Task: estimate the SCAN result for trigonal ordered Mg0.5Hg0.5S0.25Se0.75 (P3m1, #156).
Answer: E_f -0.81 eV/atom

Task: estimate the r2SCAN result for monoclinic NbNi (P21/m, #11).
Answer: polycrystalline transverse sound velocity 2.777 km/s and Debye temperature (elastic) 384.8 K

Task: estimate the MACE-MPA-0 (machine-learned potential) result for trigonal VMo3N4 (P-3m1, #164).
Answer: elastic stiffness constant C44 182.6 GPa, VRH Poisson's ratio 0.299, vL (polycrystal) 8.832 km/s, polycrystalline transverse sound velocity 4.726 km/s and Debye temperature (elastic) 736.2 K

Task: estimate the PBEsol+SOC result for cubic LaAlBr6 (Fm-3m, #225).
Answer: elastic stiffness constant C44 6.31 GPa, VRH Poisson's ratio 0.320, vL (polycrystal) 3.853 km/s, polycrystalline transverse sound velocity 1.982 km/s and Debye temperature (elastic) 195.4 K

Q: What does PET-OMat-S (machine-learned potential) give for Ag3PdAuSn (P1)?
A: The V/N is 18.1 A^3/atom.

Q: What does SevenNet-l3i5 (machine-learned potential) give for rhombohedral Mg2Pd3Si (R-3m, #166)?
A: The frequency of the lowest Γ-point optical mode (negative values denote imaginary frequencies) is -40.47 cm⁻¹.

Q: What does HSE06 give for orthorhombic SmNi2P2 (Fmmm, #69) (+1% equibiaxial strain in (001))?
A: The computed band-gap energy is 0.00 eV.

Task: estimate the WC result for hexagonal HfPdGa (P-6m2, #187) (remark: doubtful).
Answer: average Fermi velocity 4.492 10⁵ m/s

Q: What does r2SCAN give for orthorhombic Ti2Rh2Co3Ni (Fmmm, #69) (+2.4% strain applied along the [001] axis)?
A: The longest Co–X distance (X = first-shell neighbor) is 2.619 Å and the average transverse strain is -0.737 %.

Task: estimate the HSE06 result for tetragonal SrPdP (I41md, #109) (-1.5% strain applied along the [100] axis) (remark: without LO-TO splitting).
Answer: ω_max(Γ) 301 cm⁻¹

Task: estimate the PET-OMAD-S (machine-learned potential) result for L12 scandium trialuminide.
Answer: V/N 16.9 A^3/atom

Q: What does BEEF-vdW give for monoclinic ordered Sn0.5Ge0.5O (Pc, #7)?
A: The frequency of the highest optical mode at Γ in the computed cell is 519.0 cm⁻¹ and the E_mix (ref. GeO and SnO, both Pca21) is -7.562 meV/atom.

Task: estimate the PBEsol result for Pd7Al (Fm-3m).
Answer: E_f -0.33 eV/atom

Task: estimate the HSE06 result for cubic Sn3C5 (P-43m, #215).
Answer: electronic DOS in a window of about ±0.4 eV centered on the Fermi energy 0.137 states/eV per atom

Q: What does PBEsol give for tetragonal Cu2ZnBr4 (P-42m, #111) (at 4.5 GPa)?
A: The V/N is 21.7 A^3/atom.

Q: What does r2SCAN give for orthorhombic V2Co3 (Immm, #71) (at 12 GPa)?
A: The unit-cell parameter a is 2.541 Å, the b-axis lattice constant is 3.289 Å, the c-axis lattice parameter is 12.77 Å, the crystal density is 8.673 g/cm3, the average nearest-neighbour interatomic distance is 2.410 Å and the average distance from the Co site to its 12 nearest neighbors is 2.472 Å.